First-principles data

## amorphous Al2O3 with 7.2 OH per nm², reaction benzaldehyde → benzaldehyde* (bound by its C and its O), 1.11 nm² cell
r²SCAN+rVV10 results
remark: one patch of a glass that a learned potential made; the slab has a lower form
q_B(reacting Al, TS) from Bader charge analysis: 2.60 e
q_B(reacting C, TS) from Bader charge analysis: 1.01 e